Formula; Symmetry; Functional; Calculated absorption onset relative to the band gap [eV]; Direct absorption edge (α = 10 μm⁻¹) [eV]; 589 nm absorption coefficient due to k-conserving transitions [per μm]; Maximum theoretical PV efficiency for a 0.5-micrometer-thick absorber (direct absorption only) [%]
Na4Pa3NbN8; R-3m; r²SCAN shifted to the HSE06 gap; 0.38; 3.05; 0.00; 5.0
ordered Rb1.5Li0.5CeSe3; C2/m; r²SCAN+rVV10 shifted to the HSE06 gap; 0.14; 2.24; 0.17; 18.3